compound  space group  case  method  remark  result
magnesium gallium telluride (MgGa2Te4)  I-4, No. 82  -  SOGGA  -  computed energy gap 1.48 eV
Rb2NbMnF6  Fm-3m  -  SCAN+rVV10  doubtful: a reported test of magnetic order or of stability may not show what is said of it  total magnetic moment per atom 0.20 Bohr magnetons per atom
PdAuZn  I4mm  +2.25% biaxial strain in the (001) plane  HSE12s  -  computed energy gap 0.00 eV
SrZrAg2Zn2 intermetallic  P-3m1, No. 164  -  GGA-PBEsol  -  polycrystalline Poisson's ratio ν (Hill average) 0.337; polycrystalline longitudinal sound velocity 3.706 km/s; shear sound speed (polycrystalline) 1.836 km/s; Debye temperature derived from elastic moduli 221.2 K
CaB2SiO6  R-3, No. 148  -  HSE  -  computed lowest direct bandgap 8.018 eV
ordered Mo0.375W0.625  Pmm2, No. 25  -  GGA-PBEsol  -  lowest q = 0 optical phonon frequency ν_opt (minus sign if imaginary) 103.1 cm^-1; electron-phonon coupling parameter 0.315; electron mean free path at room temperature 8.559 nm
barium aluminum gallium silicide (BaAlGa2Si)  I4mm, No. 107  -  HSE  -  ΔH_f -0.35 eV/atom
La2Zn2PSbO2  P4mm, No. 99  uniaxial strain ∥ [100]: +3%  GAM  -  lowest q = 0 optical phonon frequency ν_opt (minus sign if imaginary) 30.07 cm^-1
BaSi3In  Fmm2, No. 42  -  WC  -  electronic density of states near the Fermi level (within about 0.4 eV) 0.347 states/eV per atom
Cr2Mn3Al intermetallic  P4/mmm, No. 123  biaxially strained by +3% in the (001) plane, cell otherwise fixed  HSE  -  lowest q = 0 optical phonon frequency ν_opt (minus sign if imaginary) 111.1 cm^-1
TlInCd2F4Cl2  I4mm, No. 107  at p = 1 GPa  GGA-PBEsol  without LO-TO splitting  ω_max(Γ) 416 cm^-1
BaCdOSe  P63mc, No. 186  (0001) in-plane biaxial strain of +0.75%  LDA  -  mean atomic volume 23.8 Å3/atom
MoPd5 intermetallic  P-62m, No. 189  -  GGA-PBEsol  without LO-TO splitting  ω_max(Γ) 234 cm^-1
TaWSe3Te  P3m1, No. 156  -  r2SCAN+rVV10  -  mean atomic volume 22.7 Å3/atom
CuIn intermetallic  P63/mmc, No. 194  uniaxial strain ∥ [1-100]: +3%  LDA  -  computed energy gap 0.00 eV
Li4NCl  R-3m  -1% biaxial strain in the (0001) plane  GLLB-SC  -  effective mass of electrons 0.49 m_e